At the PBEsol level, tetragonal Y₂Pd₃ZnSi₄ (yttrium palladium zinc silicide) (P4̄m2, no. 115) (+1% isotropic strain within the (001) plane) shows a calculated energy band gap of 0.00 eV.
According to HISS+SOC, La2Zn5Al3 (P-4m2) (at 1.5 GPa) has a calculated energy band gap of 0.00 eV.
At the r2SCAN level, tetragonal Hf-Ag-In compound Hf₅AgIn₄ (P4/mmm, no. 123) shows a mean atomic volume of 20.8 Å3/atom.
According to r2SCAN+SOC, rhombohedral CsErSe₂ (cesium erbium selenide) (R3̄m, no. 166) has a net magnetization of 0.74 μB/atom.
According to LDA, LuCo2Ni (P4/mmm) has a net magnetization of 0.62 μB/atom.
According to r2SCAN, triclinic Ti₂TaMoC₃ (titanium tantalum molybdenum carbide) (P1, no. 1) has an electronic density of states near the Fermi level (within about 0.4 eV) of 0.391 states/eV per atom and an E − E(P1̄ order, 80% unlike pairs) of -6.018 meV per atom.
At the rev-vdW-DF2 level, monoclinic ordered GeS₀.₂₅Se₀.₇₅ (Pm, no. 6) (-1% uniaxial deformation along [010]) shows a mean atomic volume of 22.9 Å3/atom.
At the PBEsol level, Zn3STe2 (P3m1) shows a mean atomic volume of 25.0 Å3/atom.
At the r2SCAN-L level, trigonal MoW₂Se₃Te₃ (P3m1, no. 156) shows an electronic density of states near the Fermi level (within about 0.2 eV) of 0.372 states/eV per atom.
According to PBEsol+DMFT, orthorhombic TiS₃ (titanium sulfide) (Cmcm, no. 63) has a largest local d moment surviving at long times in the paramagnet of 0.000 Bohr magnetons and a largest equal-time local magnetic moment of any d shell of 1.455 Bohr magnetons.
According to EAM (force field), rhombohedral W-Al compound WAl₅ (R32, no. 155) (+1% isotropic strain within the (101̄0) plane) has an E_strain of 1.335 meV per atom and an average in-plane stress (tensile positive) of 1.249 GPa.
At the HSE06 level, tetragonal Cs₃Cu₂Cl₃IBr (I4̄m2, no. 119) shows a ρ of 3.925 g/cm3, an average nearest-neighbor distance of 2.897 angstrom, a lattice parameter a of 5.159 angstrom, a cell parameter along the c axis of 26.67 angstrom and an avg. 1NN shell distance (Cu site) of 2.296 angstrom.